Calculations on Fe3PtNi3 (space group R3m) (under biaxial strain of -1.2% in the (0001) plane) with LDA yield a density of states within about 0.2 eV of the Fermi level of 0.955 states/eV per atom, a spin polarisation near the Fermi level of -61.39 % and a largest spin moment on one atom of 2.694 μB.

Calculations on Co5Pd3 (space group P-6m2) with PBE yield a density of states within about 0.2 eV of the Fermi level of 1.084 states/eV per atom, a spin polarisation near the Fermi level of -57.44 % and a largest spin moment on one atom of 1.855 μB.